Crystal, Symmetry, System, Method, Remark, Vacuum work function [eV]
Pt₂TiZn₂, "C2/m, #12", "(001) surface plane, 13.3 Å thick layer", r2SCAN+SOC, -, 4.6
BaCuTeO6, P312, "(11-20) surface, 10.3 Å film", PBEsol, -, 6.8
ordered Hf₀.₅Ti₀.₅MoN₂, "C2/m, #12", "(010) surface plane, 7.2 Å thick layer", LDA, -, 3.5
Si₃U, "Pm3̄m, #221", "(311) surface plane, 12.0 Å thick layer", HSEsol, -, 4.1
CaLa₃Pt₂, "Pmc2₁, #26", "(110) surface plane, 13.0 Å thick layer", PBEsol, -, 2.7
In₂La₃, -, "(010) surface slab, approximately 7 Å thick, with Ga on the outermost In sites", HSE06, doubtful: this k-mesh is coarse for a metal, 3.8
GeLiLuNi, "F4̄3m, #216", "(110) surface plane, 4.3 Å thick layer", r2SCAN, -, 3.2
GaMgPd, "Pnma, #62", "(100) surface plane, 8.7 Å thick layer", r2SCAN+rVV10+SOC, -, 3.7
AuCu₄Sc₅, "P4/mmm, #123", "(101) surface plane, 12.7 Å thick layer", SCAN+rVV10, -, 3.7
Mo₂Ti₃, "R3̄m, #166", "(0001) surface plane, 4.6 Å thick layer", PBEsol, -, 3.7
Ag₃Al, "C2/c, #15", "(001) surface plane, 4.7 Å thick layer", r2SCAN, -, 4.5
CrIrNi, "P2₁/m, #11", "(010) surface plane, 4.2 Å thick layer", HSE06, -, 5.1
AlV₃Zn₃, "P6₃/m, #176", "(0001) surface plane, 6.5 Å thick layer", r2SCAN, -, 4.5
TeZr₃, "P4/mmm, #123", "(110) surface plane, 10.5 Å thick layer", SCAN+rVV10, -, 3.8
LuNaSe₂, "R3̄m, #166", "(101̄0) surface plane, 10.4 Å thick layer", r2SCAN, -, 4.3
Ag₄AlAu₅, "P4/mmm, #123", "(110) surface plane, 4.2 Å thick layer", r2SCAN+rVV10, -, 4.8